First-principles data

Formula	System	Functional	Remark	Thermochemical threshold energy at 0 K [eV]
gas-phase dissociative electron attachment e⁻ + PMe2(SMe) → PMe2 + SMe⁻	-	B2GP-PLYP-D3(BJ)//ωB97X-D3(BJ)	not checked against measurements	1.07
gas-phase dissociative ionization e⁻ + Pd(hfac)2 → Pd(hfac) + hfac⁺ (rearranged) + 2 e⁻	hfac: hexafluoroacetylacetonato	PBE0-D3(BJ)//ωB97X-D3(BJ)	not checked against measurements	13.54
gas-phase ion-pair formation e⁻ + MoMeCl3 → MoMeCl2⁺ + Cl⁻ + e⁻	-	PBE0-D3(BJ)//ωB97X-D3(BJ)	not checked against measurements	8.60
gas-phase DI channel e⁻ + Co(O)H → 2e⁻ + CoO⁺ + H	-	ωB97M-V//ωB97X-D3(BJ)	not checked against measurements	11.12